DFT results

Compound  Case  Functional  Remark  Electric quadrupole coupling constant C_Q of the O-17 nucleus [MHz]  EFG asymmetry parameter η
amorphous InGaZnO4 of low density (4.75 g/cm³)  O atom (bonded to 1 Ga and 2 Zn; 2.74 Å from the defect) at an O vacancy holding one H (charge -1; as H on metal; the missing O was bonded to 1 In and 3 Zn; nearest metals Zn at 1.7 Å, In at 2.0 Å, Zn at 2.3 Å, Zn at 3.1 Å and Zn at 3.2 Å)  DFT-r2SCAN  such values missed their lab check; a learned potential made the glass; it may ionize in a larger cell; metals trap two of the electrons, and in HSE06 such forms are almost never as stable as charge +1  5.52  0.48